First-principles data

- pristine MgO (100) facet, surface Mg atom (bonded to 5 O, and to N of the adsorbate; level with the adsorbate-free surface's top heavy atom) beside intact adsorbed aniline, surface coverage 0.71 nm⁻²: PBEsol ΔSCF on r2SCAN+rVV10 geometries (remark: its calibration, in a metal, may not carry over) Mg 2p3/2 binding energy (referenced to the vacuum level of the adsorbate-free surface, calibrated to one measured line) 53.41 eV